C2H4 adsorbed on Si(100)-(2×1), with one NH2 and one H on each dimer, and every NH2 on the same side of the row, coverage 0.85 per nm², intact | r2SCAN+rVV10 (remark: at best metastable, as a reacted form is lower in r2SCAN+rVV10) | deformation energy of the surface 0.01 eV | adsorbate strain energy (distortion/interaction analysis) 0.00 eV | E_int between the deformed adsorbate and surface -0.22 eV | nonlocal vdW term of the adsorption energy -0.13 eV | ΔZPE of adsorption 0.03 eV | maximum harmonic frequency of the adsorbate 3217 cm-1
amorphous mixed oxide of indium, gallium and zinc in the atomic proportions 4:1:1, O atom (bonded to 3 In and 1 Zn; 2.59 Å from the defect) at an O vacancy holding one H (charge -1; as H on metal; the missing O was bonded to 3 In and 1 Ga; nearest metals In at 2.2 Å, In at 2.2 Å, Ga at 2.6 Å, In at 2.9 Å and In at 3.0 Å) | HSE06 on r2SCAN geometries (remark: such values missed their lab check; a learned potential made the glass; metals trap two of the electrons, and in HSE06 such forms are almost never as stable as charge +1; includes a lasting rearrangement of the glass) | C_Q (e²qQ/h) of ¹⁷O 3.47 MHz
CCHCHCHCCHC adsorbed on the Ni(111) surface | rev-vdW-DF2 | minimum adsorbate–surface C–Ni distance 1.81 Å | length of the longest C-C bond within the adsorbed species 1.45 Å
the reaction SiH2Cl2* → SiH2Cl* + Cl* on Ru/Si-terminated CsCl-type RuSi(110) | harmonic transition-state theory on RPBE//rev-vdW-DF2 (remark: it probably has a faster way to split) | log10 of the forward rate coefficient in s⁻¹ at 200 °C 2.2 | log10 of the forward rate coefficient in s⁻¹ at 300 °C 4.1 | log10 of the forward rate coefficient in s⁻¹ at 400 °C 5.3 | log10 of the backward rate constant in site⁻¹ s⁻¹ at 300 °C and unit coverages 7.0 | log₁₀ of the surface reaction probability per collision from the gas phase at 300 °C -5.9
bulk NiF2 (space group P42/mnm), etch reaction NiF2(s) + HCl(g) → NiFCl(g) + HF(g) | r2SCAN+rVV10 | overall ΔE per removed atom 2.97 eV
the gas-phase dissociation NBr → N + Br | r2SCAN-D4//ωB97X-D3(BJ) (remark: not checked against measurements) | bond cleavage energy at 0 K 2.42 eV
cyclo[CH₂CH₂CH₂CH₂CH₂]* → cyclo[CH₂CH₂CH₂CH₂CH]* + H* on Mo(321) | harmonic transition-state theory on RPBE//rev-vdW-DF2 (remark: the reactant is unbound in this method, so this means little) | log10 of the forward rate coefficient in s⁻¹ at 200 °C 8.2 | log10 of the forward rate coefficient in s⁻¹ at 300 °C 8.9 | log10 of the forward rate coefficient in s⁻¹ at 400 °C 9.5
the reaction IrCl(CO)3* + AlCl2* → Ir(CO)3* + AlCl3* on Al/Ir-terminated IrAl(110) | rev-vdW-DF2 (remark: this method missed its lab check; only an estimate, as no saddle converged) | activation barrier from reactants adsorbed at infinite separation 0.04 eV